[Boltzmann equation in PET-MAD, on a structure that the potential relaxed and DFT didn't] Ti4BeN2 in No. 63, temperature: 300: average phonon linewidth-to-frequency ratio at 300 K from the Boltzmann transport equation with a machine-learned interatomic potential = 0.41 %, proportion of lattice thermal conductivity due to interband phonon tunnelling at 300 K (Boltzmann transport, machine-learned interatomic potential) = 0.85 %, relative weight of the four-phonon channel in the scattering of phonons that carry heat, from MLIP-based Boltzmann transport at 300 K = 3.5 %, κ-weighted median phonon MFP (MLIP, BTE, 300 K) = 95.7 nm